First-principles data

DFT-r2SCAN gives AlN:Li,P (16.7 and 16.7 cat%, respectively), layered hexagonal structure with the layers fixed flat (σ = 0, single SQS configuration, Al32Li8P8N48) (remark: not checked against measurements) an E − Ewz of 221.2 meV per formula unit.
DFT-r2SCAN gives layered hexagonal (held flat) Al0.75Sc0.25N with C on 2.08% of the anion sites and O on 2.08% of the anion sites (σ = 0, single SQS configuration, Al36Sc12CN46O) (remark: not checked against measurements) an E − Ewz of 122.8 meV per formula unit.
HSE06 on r2SCAN+rVV10 geometries predicts that cubic zinc-blende ZnO with Al substituted on 8.33% of the cation sites and 4.17% of the cation sites left vacant for charge compensation (σ = 0, single SQS configuration, Zn42Al4O48) (remark: not checked against measurements) has an E − Ewz of 27.9 meV per formula unit.
DFT-r2SCAN gives rock salt-type GaN:Be,Si (8.33% Be, 8.33% Si, relative to all cations) (σ = 0, single SQS configuration, Ga40Be4Si4N48) (remark: the same calculation in r2SCAN+rVV10 missed its lab check) an E − Ewz of 924.6 meV per formula unit.
HSE06 on r2SCAN+rVV10 geometries predicts that rock-salt ZnO with 2.08% Zr substitution and 2.08% compensating cation vacancies (both per cation site) (σ = 0, single SQS configuration, Zn46ZrO48) (remark: the same calculation in r2SCAN+rVV10 missed its lab check) has an E − Ewz of 217.8 meV per formula unit.
r2SCAN+rVV10 gives rock salt AlN with Be on 25% of the cation sites and Ti on 25% of the cation sites (stress-free, one quasi-random Al24Be12Ti12N48 cell) (remark: this method missed its lab check) an E − Ewz of 199.9 meV per formula unit.
r2SCAN+rVV10 gives Ca-doped layered hexagonal Zn0.67Mg0.33O (8.33% of cation sites, layers held flat) (σ = 0, single SQS configuration, Zn28Mg16Ca4O48) (remark: not checked against measurements) an E − Ewz of 30.3 meV per formula unit.
DFT-r2SCAN predicts that GaN:Be,Sn (8.33 and 8.33 cat%, respectively), layered hexagonal structure with the layers fixed flat (σ = 0, single SQS configuration, Ga40Be4Sn4N48) (remark: not checked against measurements) has an E − Ewz of 429.0 meV per formula unit.
HSE06 on r2SCAN+rVV10 geometries predicts that zinc blende ZnO with Li on 8.33% of the cation sites and B on 8.33% of the cation sites (stress-free, one quasi-random Zn40Li4B4O48 cell) (remark: not checked against measurements) has an E − Ewz of -6.0 meV per formula unit.
DFT-PBEsol predicts that Be/Sn co-doped zinc-blende AlN (25% Be and 25% Sn, as fractions of cation sites) (σ = 0, single SQS configuration, Al24Be12Sn12N48) (remark: not checked against measurements) has an E − Ewz of 25.2 meV per formula unit.
DFT-r2SCAN gives layered hexagonal (held flat) ZnO with Ge on 2.08% of the cation sites and compensating vacancies on 2.08% of the cation sites (stress-free, one quasi-random Zn46GeO48 cell) (remark: not checked against measurements) an E − Ewz of 103.5 meV per formula unit.
r2SCAN+rVV10 predicts that rock-salt Zn0.67Mg0.33O with 12.5% Y substitution and 6.25% compensating cation vacancies (both per cation site) (σ = 0, single SQS configuration, Zn23Mg16Y6O48) (remark: this method missed its lab check) has an E − Ewz of -63.2 meV per formula unit.
DFT-PBEsol predicts that Sr/Hf co-doped zinc-blende GaN (12.5% Sr and 12.5% Hf, as fractions of cation sites) (σ = 0, single SQS configuration, Ga36Sr6Hf6N48) (remark: not checked against measurements; sensitive to the k-mesh or electronic state) has an E − Ewz of 36.0 meV per formula unit.
HSE06 on r2SCAN+rVV10 geometries gives layered hexagonal (held flat) Zn0.67Mg0.33O with Al on 8.33% of the cation sites and compensating vacancies on 4.17% of the cation sites (stress-free, one quasi-random Zn26Mg16Al4O48 cell) (remark: not checked against measurements) an E − Ewz of 25.7 meV per formula unit.
DFT-PBEsol predicts that sulfur-substituted Zn0.67Mg0.33O in the layered hexagonal structure held planar, with 2.08% of anion sites occupied by S (σ = 0, single SQS configuration, Zn32Mg16O47S) (remark: not checked against measurements) has an E − Ewz of 70.1 meV per formula unit.
DFT (LDA) gives Ca/Nb co-doped zinc-blende GaN (16.7% Ca and 8.33% Nb, as fractions of cation sites) (σ = 0, single SQS configuration, Ga36Ca8Nb4N48) (remark: not checked against measurements) an E − Ewz of 84.5 meV per formula unit.
DFT (LDA) gives cubic zinc-blende Zn0.67Mg0.33O with Ga substituted on 4.17% of the cation sites and 2.08% of the cation sites left vacant for charge compensation (σ = 0, single SQS configuration, Zn29Mg16Ga2O48) (remark: not checked against measurements) an E − Ewz of 30.9 meV per formula unit.
HSE06 on r2SCAN+rVV10 geometries gives AlN:Ca,Sn (4.17 and 4.17 cat%, respectively), layered hexagonal structure with the layers fixed flat (σ = 0, single SQS configuration, Al44Ca2Sn2N48) (remark: not checked against measurements) an E − Ewz of 231.9 meV per formula unit.
DFT-r2SCAN predicts that rock salt AlN with As on 4.17% of the anion sites (unstrained Al48N46As2 supercell) (remark: the same calculation in r2SCAN+rVV10 missed its lab check) has an E − Ewz of 470.8 meV per formula unit.
DFT-r2SCAN gives Ca-doped rocksalt AlN with 12.5% cation substitution and charge-compensating vacancies on 4.17% of the nitrogen sites (σ = 0, single SQS configuration, Al42Ca6N46) (remark: the same calculation in r2SCAN+rVV10 missed its lab check) an E − Ewz of 332.9 meV per formula unit.
DFT (LDA) predicts that ZnO:Li,Y (8.33 and 8.33 cat%, respectively), layered hexagonal structure with the layers fixed flat (σ = 0, single SQS configuration, Zn40Li4Y4O48) (remark: not checked against measurements) has an E − Ewz of 72.9 meV per formula unit.
HSE06 on r2SCAN+rVV10 geometries gives rock salt GaN with Li on 12.5% of the cation sites and P on 12.5% of the cation sites (stress-free, one quasi-random Ga36Li6P6N48 cell) (remark: the same calculation in r2SCAN+rVV10 missed its lab check) an E − Ewz of 653.1 meV per formula unit.
HSE06 on r2SCAN+rVV10 geometries predicts that vacancy-compensated Al-doped ZnO in the layered hexagonal phase, kept flat, with 12.5% Al and 6.25% vacancies per cation site (σ = 0, single SQS configuration, Zn39Al6O48) (remark: not checked against measurements) has an E − Ewz of 77.6 meV per formula unit.